La-for-Zr substitution in a metal-insulator-metal structure (TiN(111) electrodes, orthorhombic Hf₀.₅Zr₀.₅O₂, 5.6 excess O per nm²), host: orthorhombic Hf₀.₅Zr₀.₅O₂, site coordination: 7 O, separation from the outer electrode plane at interface 1: 5.2 Å, density: 6.3×10¹³ cm⁻² by LAK (remark: one site in one model) => number of Bader electrons that the electrode gains from the defect -0.42, Bader charge of the La atom 2.11 e
interstitial O in a stack of monoclinic ZrO₂(010) between TiN(001) electrodes with 5.5 extra O per nm², 2.5 Å from the outermost electrode layer at interface 1, areal density 9.2×10¹³ cm⁻² by r²SCAN (remark: one site in one model) => number of Bader electrons that the electrode gains from the defect -0.90, length of the O atom's shortest bond, to Ti 1.75 Å, Bader charge of the O atom -1.12 e
V_O in TaN(001)/a-Al₂O₃/TaN(001) with 4.8×10¹⁴ cm⁻² extra O, within the amorphous Al₂O₃ layer, d = 9.5 Å from the electrode's outermost plane, interface 1, 2 Al neighbours, 8.0×10¹³ cm^-2 by HSE06 (remark: one site in one model; unstable Bader basins) => number of Bader electrons that the electrode gains from the defect 0.01
B_i in an Mo(110)/a-Al₂O₃/Mo(110) stack, 1.6 Å from the outermost electrode layer at interface 1, areal density 8.9×10¹³ cm⁻² by r²SCAN (remark: one site in one model) => number of Bader electrons that the electrode gains from the defect -0.88, length of the B atom's shortest bond, to Al 2.14 Å, Bader charge of the B atom -2.16 e
O vacancy in a sandwich of amorphous HfO₂ between TiN(001) electrodes, within the amorphous HfO₂ layer, d = 4.3 Å from the electrode's outermost plane, interface 1, 2 Hf neighbours, 8.6×10¹³ cm^-2 by HSE06 (remark: one site in one model; only metastable here) => number of Bader electrons that the electrode gains from the defect 0.46, shortest distance across the vacancy, Hf-Hf 3.78 Å
O_i in a supercell of amorphous HfO₂ between Ti₃AlC(001) electrode slabs, 1.8 Å from the outermost electrode layer at interface 2, areal density 7.2×10¹³ cm⁻² by LAK (remark: one site in one model) => number of Bader electrons that the electrode gains from the defect -0.95, Bader charge of the O atom -1.54 e
H_i in an Ru(0001)/a-Al₂O₃/Ru(0001) stack, 9.0 Å from the outer electrode plane, interface 2, amorphous Al₂O₃ region, 10.5×10¹³ per cm² by r²SCAN (remark: one site in one model) => number of Bader electrons that the electrode gains from the defect 0.75, Bader charge of the H atom 0.63 e, length of the H atom's shortest bond, to O 1 Å
O vacancy in an O-enriched stack of amorphous SiO₂ between Ru(0001) electrodes, 1.1 extra O per nm², 2.0 Å from the outermost atomic plane of the electrode at interface 1, coordinated by 1 Ru and 1 Si, 10.5×10¹³ cm⁻² by PBEsol (remark: one site in one model) => number of Bader electrons that the electrode gains from the defect 0.52
oxygen vacancy in W(110)/amorphous HfO₂/W(110) capacitor stack, within the amorphous HfO₂ layer, d = 4.1 Å from the electrode's outermost plane, interface 1, 4 Hf neighbours, 8.8×10¹³ cm^-2 by HSE06 (remark: one site in one model) => number of Bader electrons that the electrode gains from the defect 0.79, shortest distance across the vacancy, Hf-Hf 3.59 Å